PET-OMat-S (machine-learned potential) gives rhombohedral Zr₃N₂ (R3̄m) a lowest ω_opt(Γ) (< 0 if imaginary) of 106.9 1/cm.
DFT-PBEsol predicts that orthorhombic aluminum vanadate (AlVO₄) (Cmcm) (lattice parameters set to ScVO₄ values) has a lowest ω_opt(Γ) (< 0 if imaginary) of -129.4 1/cm, a relative permittivity ε_r (electronic contribution, averaged over directions) of 3.949 and a static refractive index n(0) averaged over directions of 1.987.
DFT-r2SCAN gives tetragonal SrMgTi₂N₄ (P4mm) a heat of formation of -1.41 eV per atom.
DFT-PBEsol predicts that orthorhombic Nb₃Pd (Cmmm) has a DOS near E_F (about ±0.2 eV) of 0.824 states/eV per atom, an average Fermi velocity of 4.627 10⁵ m/s, an intraband plasma frequency ω_p (isotropic average) of 6.095 eV and a mean ρ_0 × λ over crystal directions of 7.662 10⁻¹⁶ Ω m².
DFT-r2SCAN gives LuScAu2O6 (P2/m) (+4.5% biaxial strain in the (100) plane, other dimensions held) a theoretical bandgap of 0.26 eV.
MVS predicts that CdAlB4 (Immm) (on the lattice of MgAlB4) has a theoretical bandgap of 0.00 eV.
WC predicts that tetragonal Sr₄Sb₂O (I4mm) (uniaxially strained by -1% along [001]) has a theoretical bandgap of 0.88 eV.
DFT-PBEsol predicts that CdAu2Ag6Zn3 (C2/m) has a mean atomic volume of 16.3 Å^3/atom.
MACE-MPA-0 (machine-learned potential) gives hexagonal V₄In₃ (P6/mmm) (remark: not the ground state; without LO-TO splitting) a top zone-centre optical mode of 256 1/cm.
MACE-MPA-0+D3(BJ) (machine-learned potential) predicts that rhombohedral LiTlO (R3̄m) has an elastic tensor component C44 of 6.59 GPa and a ν (Hill average) of 0.306.
r2SCAN+SOC predicts that monoclinic Zn₂HgSbI₃ (Pm) has a mean atomic volume of 37.9 Å^3/atom.
DFT-PBEsol gives trigonal Cd₆Zn₂Se₅Te₃ (P3m1) a mean atomic volume of 28.8 Å^3/atom.
B3PW91 predicts that rhombohedral CdAl₄As₄Se (R3m) has a theoretical smallest valence-to-conduction band gap at the same k-point of 2.732 eV.
PBEsol+DMFT gives tetragonal BaNi₂Si₂O₇ (I4/mmm) (remark: not the ground state) a maximum dynamically screened moment of a d shell in the paramagnetic state of 1.868 μ_B and a maximum short-time (τ = 0) d-shell moment of 1.902 μ_B.
MACE-MPA-0+D3(BJ) (machine-learned potential) gives monoclinic Cu₂GeO₃ (Cc) a mean atomic volume of 12.4 Å^3/atom.
PET-OMAD-S (machine-learned potential) gives orthorhombic W₂VSi₆ (Fmmm) a G_H of 159.0 GPa, an isotropic Young's modulus in the Voigt–Reuss–Hill (VRH) scheme of 378.0 GPa, a ν (Hill average) of 0.189, a longitudinal sound velocity v_l (polycrystalline) of 7.083 km/s, a v_t (polycrystal) of 4.388 km/s and a θ_D from elastic constants of 610.8 K.